r²SCAN predicts that HfZrWSe6 (space group P312) has a DOS within ~0.2 eV of E_F of 0.603 states/eV per atom.
HSE predicts that Pd2Sn3 intermetallic (space group P6_3/mmc, hexagonal) (under biaxial strain of -4.5% in the (10-10) plane) has a DOS within ~0.2 eV of E_F of 0.255 states/eV per atom, a strain energy per atom of 34.53 meV/atom and an average in-plane normal stress (+ tensile, − compressive) of -5.771 GPa.
SCAN gives CsCl-type InSe (space group Pm-3m) a DOS within ~0.2 eV of E_F of 0.328 states/eV per atom and a Fermi velocity averaged over the Fermi surface of 8.744 10⁵ m/s.
r²SCAN gives CoAg7 (space group Fm-3m) (remark: not the ground state) a DOS within ~0.2 eV of E_F of 0.289 states/eV per atom, a spin polarisation of the electronic states near the Fermi level of -6.98 % and a maximum spin magnetic moment on a single atom of 1.949 Bohr magnetons.
HSE gives Ag3C (space group P6322) a DOS within ~0.2 eV of E_F of 0.487 states/eV per atom.
WC predicts that titanium bismuth oxide (TiBiO3) (space group Pm-3m, cubic) has a DOS within ~0.2 eV of E_F of 0.485 states/eV per atom.
HSEsol predicts that Nb3Ni2 intermetallic (space group P6_3/mmc, hexagonal) (shear strain of +3.38% between the [11-20] and [0001] directions) has a DOS within ~0.2 eV of E_F of 0.825 states/eV per atom.
r²SCAN predicts that magnesium yttrium telluride (Mg3YTe4) (space group Cmmm, orthorhombic) has a DOS within ~0.2 eV of E_F of 0.364 states/eV per atom.
HSE12 predicts that Zr4TiMg5 intermetallic (space group P4/mmm, tetragonal) has a DOS within ~0.2 eV of E_F of 0.315 states/eV per atom.
GGA-PBEsol gives Al5As2Sb3 (space group R-3m, rhombohedral) ([0001] axis strained by +2%, remaining dimensions unchanged) a DOS within ~0.2 eV of E_F of 0.387 states/eV per atom, a strain energy per atom of 2.969 meV/atom and a tension-positive uniaxial stress of 2.246 GPa.
MS2 gives cobalt nickel chloride (CoNiCl6) (space group P-31m, trigonal) a DOS within ~0.2 eV of E_F of 0.487 states/eV per atom, a spin polarisation of the electronic states near the Fermi level of 100 % and a maximum spin magnetic moment on a single atom of 0.998 Bohr magnetons.
WC predicts that RbSbV2O6 (space group I-42m, tetragonal) has a DOS within ~0.2 eV of E_F of 0.463 states/eV per atom, a spin polarisation of the electronic states near the Fermi level of 49.21 % and a maximum spin magnetic moment on a single atom of 0.700 Bohr magnetons.
GGA-PBEsol gives Ti6PtIn intermetallic (space group Pm-3, cubic) (P = 6 GPa) a DOS within ~0.2 eV of E_F of 1.169 states/eV per atom.
r²SCAN+SOC predicts that W2Mo (space group Cmcm) (+0.8% biaxial strain in the (001) plane) has a DOS within ~0.2 eV of E_F of 0.428 states/eV per atom.
LDA+SOC gives Zr2WAl2 (space group P4/mbm) (on the lattice of Zr2WSi2) a DOS within ~0.2 eV of E_F of 0.704 states/eV per atom.
PBEsol+SOC predicts that TaAg5 (space group P4/mmm) has a DOS within ~0.2 eV of E_F of 0.559 states/eV per atom.
AM05 predicts that CrIr2 intermetallic (space group C2/m, monoclinic) has a DOS within ~0.2 eV of E_F of 0.936 states/eV per atom.
r²SCAN+SOC predicts that MgVRh4Ga2 intermetallic (space group P4/mmm, tetragonal) has a DOS within ~0.2 eV of E_F of 0.461 states/eV per atom, a maximum spin magnetic moment on a single atom of 1.000 Bohr magnetons and a largest single-atom μ_orb (magnitude) of 0.005 Bohr magnetons.
optB88-vdW gives tin telluride (Sn3Te4) (space group C2/m, monoclinic) (P = 4.5 GPa) a DOS within ~0.2 eV of E_F of 0.322 states/eV per atom.
r²SCAN predicts that LiNbPt2 intermetallic (space group P4/mmm, tetragonal) (under biaxial strain of -1% in the (001) plane) has a DOS within ~0.2 eV of E_F of 0.587 states/eV per atom and an average in-plane normal stress (+ tensile, − compressive) of -2.463 GPa.
GGA-PBEsol predicts that tungsten vanadium chromium nitride (W3VCrN5) (space group R3m, rhombohedral) (remark: not the ground state) has a DOS within ~0.2 eV of E_F of 0.616 states/eV per atom, a spin polarisation of the electronic states near the Fermi level of 13.46 % and a maximum spin magnetic moment on a single atom of 2.371 Bohr magnetons.
optB88-vdW predicts that T′-La2CuO4 (space group I4/mmm, tetragonal) (under biaxial strain of +1.6% in the (100) plane) has a DOS within ~0.2 eV of E_F of 0.151 states/eV per atom.
r²SCAN+rVV10 predicts that nickel boride (Ni3B2) (space group Immm, orthorhombic) has a DOS within ~0.2 eV of E_F of 0.367 states/eV per atom.
GGA-PBEsol gives lithium tin phosphide (Li2SnP2) (space group P-3m1, trigonal) a DOS within ~0.2 eV of E_F of 0.152 states/eV per atom.